First-principles data

antipolar Pbca Hf$_{0.5}$Zr$_{0.5}$O$_{2}$ (100) slab in vacuum (6 cation layers), indexed using lattice parameters 10.0, 5.2 and 5.1 Å, alternating planes of hafnium and zirconium, uptake of 1 H$_{2}$O per 27 Å² cell on each face
functional: one-shot HSE06 on r²SCAN+rVV10 orbitals and geometries
remark: this method missed its lab check; sensitive to the arrangement of H; the k-mesh can miss a band edge
ionisation potential from the bulk valence band maximum averaged over the two faces: 7.73 eV

freestanding (111)-oriented monoclinic HfO$_{2}$ (P21/c) thin film with a thickness of 5 cation layers, with 1 adsorbed H$_{2}$O per face in a 49 Å² surface unit cell
functional: one-shot HSE06 on r²SCAN+rVV10 orbitals and geometries
remark: not checked against measurements; sensitive to the arrangement of H; the k-mesh can miss a band edge
ionization energy averaged over both surfaces: 7.79 eV
mean electron affinity of the two faces: 1.91 eV
calculated VBM–CBM gap (counting any surface states): 5.88 eV

vacuum-separated ZrO$_{2}$ (110) slab containing 8 cation planes and constructed from the non-centrosymmetric orthorhombic structure (space group Pca2_1), c as the polar axis, biaxial strain of -1.5%, no adsorbates
functional: HSE06 on r²SCAN+rVV10 geometries
remark: this method missed its lab check; the k-mesh can miss a band edge
ionisation potential from the bulk valence band maximum averaged over the two faces: 6.78 eV

3-cation-layer free-standing (11-20) slab of hexagonal wurtzite ZnO (P63mc), before adsorption
functional: r²SCAN+rVV10
remark: the same calculation in HSE06 missed its lab check; the k-mesh can miss a band edge
ionisation potential from the bulk valence band maximum averaged over the two faces: 5.91 eV

a free-standing (01-11) film of 6 cation layers cut from hexagonal (P-3m1) La2O3, indexed on a 3.9 × 3.9 × 6.1 Å cell, 2×1 cell, with 1 × (O replaced by 2 F) on each face per 55 Å² cell
functional: r²SCAN+rVV10
remark: not checked against measurements; the k-mesh can miss a band edge
ionization energy averaged over both surfaces: 5.89 eV
mean electron affinity of the two faces: 1.63 eV
calculated VBM–CBM gap (counting any surface states): 4.26 eV

unsupported 6-cation-layer HfO$_{2}$ (101) slab cleaved from the tetragonal P42/nmc phase, indexed on a 3.6 × 3.6 × 5.2 Å cell, bare, doped with 1 Si for Hf per 45 Å² cell, dopants in the outermost cation layer
functional: one-shot HSE06 on r²SCAN+rVV10 orbitals and geometries
remark: not checked against measurements; the doped film is only metastable; the k-mesh can miss a band edge
ionization energy of the surface near the dopants: 8.04 eV
ionization potential on the side away from the dopants: 7.91 eV
surface electron affinity on the side of the slab closer to the dopants: 2.66 eV
E$_{vac}$ − E$_{CBM}$ at the far surface: 2.53 eV
calculated VBM–CBM gap (counting any surface states): 5.38 eV

anatase TiO$_{2}$ (112) (bulk I41/amd, free-standing slab, 6 cation layers), with 3 adsorbed HF per face in a 29 Å² surface unit cell
functional: r²SCAN+rVV10
remark: not checked against measurements; some molecules are loosely bound and turn easily; sensitive to the arrangement of H; the k-mesh can miss a band edge
ionization energy averaged over both surfaces: 8.12 eV
mean electron affinity of the two faces: 5.30 eV
calculated VBM–CBM gap (counting any surface states): 2.81 eV

a free-standing (-111) film of 6 cation layers cut from monoclinic (P21/c) Hf0.5Zr0.5O2, Hf and Zr in alternate planes, bare, doped with 2 La for Hf and 1 O vacancy per 44 Å² cell, dopants in the outermost cation layer
functional: r²SCAN+rVV10
remark: not checked against measurements; the k-mesh can miss a band edge
ionization energy of the surface near the dopants: 5.23 eV
ionization potential on the side away from the dopants: 6.84 eV
surface electron affinity on the side of the slab closer to the dopants: 1.40 eV
E$_{vac}$ − E$_{CBM}$ at the far surface: 3.00 eV
calculated VBM–CBM gap (counting any surface states): 3.83 eV

a free-standing (001) film of 6 cation layers cut from polar orthorhombic (Pca21) HfO2, polar axis c, 1×2 cell, with 2 × (OH⁻ added on the positive face and H⁺ added on the negative face), doped with 1 Ca for Hf and 1 O vacancy per 52 Å² cell, dopants in the outermost cation layer at the polarization's positive face
functional: r²SCAN+rVV10
remark: not checked against measurements; sensitive to the arrangement of H; the k-mesh can miss a band edge
IP of the P+ surface: 7.17 eV
ionization energy of the negative polar surface: 5.27 eV
electron affinity E$_{vac}$ − E$_{C}$ on the side with positive bound polarization charge: 3.54 eV
EA of the negatively polarized surface: 1.65 eV
calculated VBM–CBM gap (counting any surface states): 3.63 eV

free-standing fluorite (Fm-3m) CeO$_{2}$(110) slab with 8 cation layers, 2 added O (peroxo) per side per 42 Å² cell
functional: r²SCAN+rVV10
remark: not checked against measurements; the k-mesh can miss a band edge
ionization energy averaged over both surfaces: 5.93 eV
mean electron affinity of the two faces: 4.61 eV
calculated VBM–CBM gap (counting any surface states): 1.32 eV

a free-standing (001) film of 6 cation layers cut from θ (C2/m) Al2O3, indexed on a 11.8 × 2.9 × 5.6 Å cell, 2×1 cell, with 2 H2O taken up on each face per 34 Å² cell
functional: r²SCAN+rVV10
remark: not checked against measurements; sensitive to the arrangement of H; the k-mesh can miss a band edge
ionization energy averaged over both surfaces: 7.00 eV
mean electron affinity of the two faces: 1.32 eV
calculated VBM–CBM gap (counting any surface states): 5.67 eV